Calculations on the (110) surface of RuPtGa3 (space group I4mm) with r2SCAN yield a work function of 4.68 eV.
With r2SCAN, we obtain for the (112) facet of Co5Fe3 (space group No. 65) a work function of 4.36 eV.
With r2SCAN, we obtain for the (11-22) facet of Al19Ir8Li9 (space group No. 162) a work function of 3.90 eV.
Calculations on the (0001) facet of MgB2C2 (space group No. 167) with r2SCAN yield a work function of 3.14 eV.